Simulation summary

When a free-standing rutile (P42/mnm) TiO<sub>2</sub>(110) slab with 6 cation layers (2x1 cell, bare film, Ge-doped at 1 Ti sites, cell area 38 Å², dopants at the surface cation sites) is calculated with one-shot HSE06 on r2SCAN+rVV10 orbitals and geometries (remark: the same calculation in r2SCAN+rVV10 missed its lab check), the segregation energy from the film's middle (negative if favorable) is -0.105 eV per Ge.
We ran r2SCAN on r2SCAN+rVV10 geometries on a free-standing (001) film of 6 cation layers cut from monoclinic (P21/c) ZrO2 (2×1 cell, bare, doped with 1 Ge for Zr per 54 Å² cell, dopants in the second cation layer) (remark: the same calculation in r2SCAN+rVV10 missed its lab check; the doped film is only metastable with the dopants in the middle) and found that its segregation energy from the film's middle (negative if favorable) is -0.276 eV per Ge.